DFT results

DFT-PBEsol predicts that Ni3Ag6InSb (space group Cm) (-0.5% uniaxial strain along [010]) has a near-Fermi-level density of states (DOS, window half-width ≈ 0.4 eV) of 0.518 states/eV per atom, an E_strained − E_unstrained of -0.001 meV per atom and a uniaxial normal stress (compression negative) of -0.152 GPa.
r²SCAN+D3(BJ) predicts that triclinic C4H4Cl2 (space group P-1) has a ΔH_f of -0.09 eV per atom.
DFT-r2SCAN gives tetragonal Ag2Cs3I (space group P4/mmm) (+1.5% axial strain in the [100] direction) a mean atomic volume of 46.4 Å³ per atom.
r²SCAN+rVV10 predicts that SnWSe4 (space group C2/m) has a near-Fermi-level density of states (DOS, window half-width ≈ 0.2 eV) of 0.340 states/eV per atom.
DFT-PBEsol gives Rh (space group Fm-3m) (+2.4% uniaxial strain along [111], other dimensions held) a near-Fermi-level density of states (DOS, window half-width ≈ 0.2 eV) of 1.352 states/eV per atom, a ⟨v_F⟩ of 5.914 10⁵ m/s, an E_strained − E_unstrained of 13.13 meV per atom and a uniaxial normal stress (compression negative) of 12.76 GPa.
DFT-r2SCAN predicts that tetragonal SnNiCu2 (space group P4/mmm) (-1.5% axial strain in the [110] direction) has a near-Fermi-level density of states (DOS, window half-width ≈ 0.2 eV) of 0.407 states/eV per atom, a ⟨v_F⟩ of 7.601 10⁵ m/s, an E_strained − E_unstrained of 1.586 meV per atom and a uniaxial normal stress (compression negative) of -2.847 GPa.
r²SCAN+D3(BJ) predicts that H4GeNI3 (space group R3) (remark: doubtful: it relaxed to a cell whose proportions differ from the given one's by over 8%) has a mean atomic volume of 23.2 Å³ per atom.
DFT-r2SCAN gives Pb3Sn2SeTe4 (space group Imm2) a ΔH_f of -0.43 eV per atom.
HSE03 predicts that monoclinic ordered BaSn0.75Ge2.25 (space group Cm) (-0.8% axial strain in the [001] direction) has a calculated VBM–CBM gap of 0.00 eV.
optB88-vdW predicts that wolframite-type WFeO4 has a magnetic moment of 0.67 μB per atom.
DFT-r2SCAN predicts that rhombohedral FeIr4 (space group R-3m) (remark: doubtful: two programs disagree under PBEsol) has a near-Fermi-level density of states (DOS, window half-width ≈ 0.2 eV) of 0.911 states/eV per atom and a highest spin moment of any atom of 3.035 μB.
DFT-PBEsol gives monoclinic Mg6Te5Se (space group C2/m) (remark: doubtful) a directionally averaged hole effective mass (harmonic mean) of 0.550 m_e.
DFT-r2SCAN predicts that orthorhombic PdPt2Ta (space group Pmmn) has a near-Fermi-level density of states (DOS, window half-width ≈ 0.2 eV) of 0.404 states/eV per atom.
PBEsol+SOC gives cubic CrRb3Te4 (space group I-43m) (-1.5% isotropic strain within the (001) plane) a near-Fermi-level density of states (DOS, window half-width ≈ 0.2 eV) of 0.574 states/eV per atom and a max. abs. orbital moment on a single atom of 0.011 μB.
r²SCAN+SOC gives tetragonal BiScBa2N6 (space group P4/mmm) (+2.4% axial strain in the [110] direction) a near-Fermi-level density of states (DOS, window half-width ≈ 0.2 eV) of 1.061 states/eV per atom, an E_strained − E_unstrained of 1.468 meV per atom and a uniaxial normal stress (compression negative) of 1.309 GPa.
HSE06+D3 gives TiSeS4 (space group P2/m) (on the lattice of ZrSeS4) a calculated VBM–CBM gap of 1.03 eV.
DFT-PBEsol predicts that tetragonal LiCu3Au4 (space group I4/mmm) has an incompressibility of 143 GPa.
PET-OMat-S (machine-learned potential) gives tetragonal Pd9MnTa2 (space group I4/mmm) (I4/mmm-ordered, unlike-pair fraction 67%) (remark: not the ground state) a ΔH_f of -0.41 eV per atom.
MACE-MPA-0+D3(BJ) (machine-learned potential) predicts that trigonal InHgTeI (space group P3m1) (-0.8% isotropic strain within the (0001) plane) has an E_strained − E_unstrained of 0.691 meV per atom and a mean in-plane stress σ_∥ (positive = tensile) of -0.380 GPa.
DFT-r2SCAN predicts that Ti2Nb4Mo8AlAg (space group C2/m) (+1.6% uniaxial strain along [100]) has an a-axis length of 15.18 Å, a b lattice parameter of 4.489 Å, a lattice constant c of 7.778 Å, a theoretical density of 8.720 g/cc, a mean NN distance of 2.723 Å and a d_min(Al–first shell) of 2.762 Å.
DFT-r2SCAN gives tetragonal In2Sc2Ga3N7 (space group I4/mmm) an electron band mass of 0.37 m_e.
DFT-r2SCAN predicts that orthorhombic TlCdZnAgS4 (space group Ama2) has a mean atomic volume of 23.9 Å³ per atom.
DFT-HSE06 predicts that ZnSnSb2 (space group I-42d) (+3% uniaxial strain along [100]) has a mean atomic volume of 32.1 Å³ per atom.
MACE-MPA-0 (machine-learned potential) predicts that rhombohedral In5NAs2Sb2 (space group R3m) has a polycrystalline shear modulus in the Voigt-Reuss-Hill approximation of 12.32 GPa, a Hill-averaged Young's modulus of 34.07 GPa, a C11 of 65.06 GPa, a C12 of 45.49 GPa, a C13 of 33.05 GPa and a C33 of 84.65 GPa.